With HSE06 ΔSCF on r2SCAN+rVV10 geometries, we obtain for a surface Hf atom (bonded to 4 O, and to 2 C of the adsorbate; 0.8 Å below the adsorbate-free surface's top heavy atom) beside intact adsorbed RuCp2 on clean m-HfO2(001) (surface coverage 0.95 nm⁻²) (remark: its lab check passed, but had no case like this; the surface is metastable, as it has a lower form; its calibration, in a metal, may not carry over; a bond of the surface opens; less sure, as electrons probably drifted into a level that the hole pulls down; less sure for a transition metal in a compound) an E_B(Hf 4f7/2) (adsorbate-free surface E_vac = 0, calibrated to one experimental line) of 22.26 eV. With r2SCAN+rVV10, we obtain for the reaction O-SiCl3* + OH → O-SiCl2(OH)* + Cl (ligand's substitution by a radical; following O-H* + SiCl4 → O-SiCl3* + HCl; the grafted Si is bonded to one O of the surface) on OH-terminated α-cristobalite SiO2(101) with 4.9 OH nm⁻² as single silanols (1.63 nm² supercell) (remark: so low a frequency is only rough) a lower bound on the imaginary frequency of the transition state of 134 cm⁻¹. With LAK on r2SCAN geometries, we obtain for MgZnO2 (Pmc2₁) with 6.25% Hf substitution for Mg (1.3×10²¹ cm⁻³) (periodically doped ordered alloy, neutral impurities, r2SCAN cell parameters from before doping, excluding SOC) (remark: the same calculation in HSE06 missed its lab check) a computed E_g(charged) − E_g(neutral) for the undoped host with as many extra electrons in jellium of -0.028 eV, an increase in the optical gap ΔE_g,opt (undoped host, equal electron density in jellium) of 1.556 eV, a conductivity effective mass of the undoped host with an equal electron concentration in jellium of 0.595 mₑ and a bare plasma frequency ω_p of the dopant-free host with equally many electrons in jellium of 2.48 eV. With TASK on r2SCAN+rVV10 geometries, we obtain for 2H-MoS2 (P63/mmc) with Se on 1% of the S sites (3.7×10²⁰ cm⁻³) (bulk layered crystal, periodic array of neutral dopants, at the undoped r2SCAN+rVV10 lattice, no spin-orbit coupling) (remark: not checked against measurements) a VBM shift upon doping, with host-core alignment of 0.000 eV, a valence-band-edge spectral weight after doping of 100 %, a Se-projected weight of the valence-band edge of 0.3 %, a shift of the conduction band minimum on doping, referenced to the host atomic cores of -0.005 eV, a fraction of spectral weight preserved at the conduction band edge of 100 % and a proportion of the CBM wavefunction residing on Se of 0.4 %. With rev-vdW-DF2//r2SCAN+rVV10, we obtain for the etch reaction HfF4(s) + 2 Htfac(g) → HfF2(tfac)2(g) + 2 HF(g) (tfac = trifluoroacetylacetonate) of HfF4(s) (C2/c) (remark: only r2SCAN+rVV10 has a lab check's verdict) a ΔE_rxn per atom removed (overall reaction) of 1.67 eV. With rev-vdW-DF2, we obtain for an ordered monolayer of the thiol C4H10S (R-SH → RS* + ½ H2, R = butyl) on bare β-Mo2N-type tetragonal W2N(001) (remark: this kind of calculation missed its lab check) a most favorable packing density by energy per molecule (3.64 or 5.46) of 5.46 molecules/nm². With PBEsol on HSE06 geometries, we obtain for a defect pair of Ga on the Al site and a Cu interstitial defect (Ga(Al)–Cu(i)) in α-aluminium oxide (q = +2, S = 1/2, approximately C1 symmetry) a total net spin on aluminum atoms of 0.00 electrons, a total net spin on copper atoms of 0.57 electrons, a total net spin on gallium atoms of 0.00 electrons and a total net spin on oxygen atoms of 0.43 electrons. With ωB97M-V//ωB97X-D3(BJ), we obtain for the product complex of the gas-phase ligand exchange W((CH3)3CN)2(N(CH3)2)2 + AlH3 → WH((CH3)3CN)2(N(CH3)2) + AlH2(N(CH3)2) (S = 0) (remark: not checked against measurements) an enthalpy minus the summed enthalpies of the isolated reactants, all at 298 K of -206.2 kJ mol⁻¹. With r2SCAN+rVV10, we obtain for a polar o-phase (Pca21) HfO2 (100) film with 6 layers of metal ions and vacuum on both sides (polar c axis, 1×2 surface cell (51 Å²), unpassivated, 1 Ca_Hf + 1 V_O per cell, Ca in the surface cation layer) (remark: this method missed its lab check; the doped film is only metastable; the doped film is only metastable with the dopants in the middle; includes a rearrangement of a face with the dopants in the middle) a Ca dopant segregation energy referenced to the mid-film position, negative for favorable segregation of -1.561 eV per Ca. Calculations on a Ga atom (bonded to 5 O; 3.19 Å from the defect) at an O vacancy (charge +2; the missing O was bonded to 4 Ga; nearest metals Ga at 2.0 Å, Ga at 2.1 Å, Ga at 2.5 Å, Ga at 2.7 Å and Ga at 3.1 Å) in Ga2O3 with an amorphous structure with r2SCAN (remark: not checked against measurements; a learned potential made the glass; without the cell's charged background, about 0.2 eV higher per unit of positive charge; with the core hole its sign may differ) yield a ΔE_B(Ga 1s, initial state) with respect to the pristine-film Ga average of 0.11 eV and an initial-state chemical shift of the Ga 1s XPS binding energy from the same atom's defect-free value of 0.10 eV. With r2SCAN+rVV10 on rescaled rev-vdW-DF2 geometries, we obtain for Sc_Rh in Rh(110) (site depth 4.0 Å) (remark: the same calculation in rev-vdW-DF2 missed its lab check on pure metals) a substitution energy of Sc for Rh relative to bulk Sc and bulk Rh of -2.37 eV. Calculations on a dangling bond of O3≡Ge• type near the Ge(001)/GeO2 interface (3.7 Å into the amorphous GeO2 from interface 2, total charge 0, reaction: Ge-H + NH3 → Ge-NH2 + H2) with r2SCAN + transition-state theory with a kT/h prefactor (remark: one path at one site in one model; the bonds that change differ from those named; more than one step, with one saddle converged; the products have a lower arrangement; not checked against measurements) yield a log10(k_rev/s⁻¹) with zero-point energy correction at 125 °C of -0.8 and a log10(k_rev/s⁻¹) with zero-point energy correction at 400 °C of 5.0. Calculations on an O atom (in CO; bonded to C) of reacted Co(CO)3(NO) (split into C2CoNO3 (on Ir) and CO (on Ir)) on bare Ir(111) (coverage 0.98 per nm²) with RPBE ΔSCF on r2SCAN+rVV10 geometries (remark: not checked against measurements; other products may be lower) yield an O 1s binding energy shift relative to O bonded to C in gas-phase Co(CO)3(NO) (work function of the adsorbate-free surface added) of -2.46 eV. With PBEsol on rescaled r2SCAN geometries, we obtain for the F–vacancy complex in Zr (zirconium) (P63/mmc) (equilibrium vacancies, 1 bar F2, compound formation excluded) (remark: not checked against measurements; beyond the dilute limit, so only a formal value) a log10 of the equilibrium concentration of dissolved F in atoms per host atom at 100 °C of 25.3, a log10 of the equilibrium concentration of dissolved F in atoms per host atom at 400 °C of 12.6 and a log10 of the equilibrium concentration of dissolved F in atoms per host atom at 800 °C of 6.7. With HSE06, we obtain for a defect pair of Al on the Ge site and Si on the Ge site (Al(Ge)–Si(Ge)) in α-quartz germanium oxide (charge +1, spin 1, about C1 symmetry, nucleus: O with 1 Si at 1.70 Å and 1 Al at 1.82 Å, 2.87 Å from the atom with the most spin) a ¹⁷O A_iso of -23.5 MHz, a ¹⁷O anisotropic HFCC A_aniso (A∥ = A_iso + 2A_aniso) of -58.5 MHz, a quadrupolar coupling constant χ of oxygen-17 of -12.4 MHz, an EFG asymmetry parameter η of 0.64, a site spin magnetisation (Voronoi-cell integration) of 0.766 electrons and a s-orbital spin population in the atom's PAW sphere of 0.011 electrons. Calculations on an O atom (bonded to 4 In; 2.78 Å from the defect) at an O vacancy (charge 0; the missing O was bonded to 3 In and 1 Zn; nearest metals In at 1.6 Å, In at 2.1 Å, In at 2.4 Å, Zn at 2.7 Å and In at 3.7 Å) in non-crystalline In-Zn oxide of metal composition In:Zn = 2:1 with LAK on r2SCAN geometries (remark: such values missed their lab check; a learned potential made the glass; it may ionize in a larger cell) yield a ¹⁷O C_Q of 2.83 MHz.